Calculated properties

Ca2Pd3P3 (space group Immm, #71) / r²SCAN / nearest neighbours (P–P): 2.20 Å / nearest neighbours (Pd–P): 2.35 Å / nearest neighbours (Ca–Pd): 3.05 Å / nearest neighbours (Ca–P): 3.07 Å
Ba3Sn2Ge2 (space group Immm) / r²SCAN / nearest neighbours (Ge–Ge): 2.56 Å / nearest neighbours (Sn–Ge): 2.76 Å / nearest neighbours (Ba–Ge): 3.51 Å
CaCoRhAs2 (space group I-4m2, #119) / r²SCAN / nearest neighbours (Co–As): 2.40 Å / nearest neighbours (Rh–As): 2.40 Å / nearest neighbours (Ca–As): 3.19 Å
Cs3Ag2MgBr9 (space group P-3m1) / r2SCAN+rVV10 / nearest neighbours (Mg–Br): 2.66 Å / nearest neighbours (Ag–Br): 2.67 Å / nearest neighbours (Cs–Br): 3.78 Å
Hf2Mn5AlB2 (space group P4/mbm, #127) / r²SCAN / nearest neighbours (Mn–B): 2.18 Å / nearest neighbours (Mn–Al): 2.60 Å / nearest neighbours (Hf–B): 2.62 Å
Sc2GaB2 (space group Cmmm, #65) / r²SCAN / nearest neighbours (B–B): 1.76 Å / nearest neighbours (Sc–B): 2.48 Å / nearest neighbours (Ga–B): 2.53 Å
Hg4SiS6 (space group Cc, #9) / r²SCAN / nearest neighbours (Si–S): 2.11 Å / nearest neighbours (Hg–S): 2.52 Å
AgCoI4 (space group I-4, #82) / r2SCAN+U+rVV10 / nearest neighbours (Co–I): 2.58 Å / nearest neighbours (Ag–I): 2.77 Å
FeNiPt2 (space group Pmmm, #47) / r²SCAN / nearest neighbours (Ni–Pt): 2.64 Å / nearest neighbours (Fe–Pt): 2.66 Å
Ra2CeRuO6 (space group Fm-3m) / r²SCAN / nearest neighbours (Ru–O): 2.01 Å / nearest neighbours (Ce–O): 2.25 Å / nearest neighbours (Ra–O): 3.01 Å
Cu6TiTaS8 (space group P-4m2, #115) / r²SCAN / nearest neighbours (Ti–S): 2.26 Å / nearest neighbours (Ta–S): 2.30 Å / nearest neighbours (Cu–S): 2.33 Å
LaIrO4 (space group P21/c, #14) / r²SCAN / nearest neighbours (Ir–O): 1.92 Å / nearest neighbours (La–O): 2.33 Å